Pt(CO) adsorbate on PtSi(011) with Si termination, indexed with axes b < a < c / rev-vdW-DF2 / nearest-neighbour Pt_ads–Si_surf distance: 2.33 angstrom / shortest platinum-platinum bond from adsorbate to surface: 2.76 angstrom / Pt–C bond distance in the adsorbate: 1.88 angstrom / C–O bond distance in the adsorbate: 1.15 angstrom